According to WC, a (001) film of Ta2NbSi6 (about 13 Å thick ({0001} on the underlying hexagonal axes)) has a density of states within about 0.2 eV of the Fermi energy of 0.653 states/eV per atom.

According to PBE0@PBE, the (11-20) surface of CuPt-ordered Ga2PAs (space group R3m) (8.0 Å film) has an EA of 3.38 eV.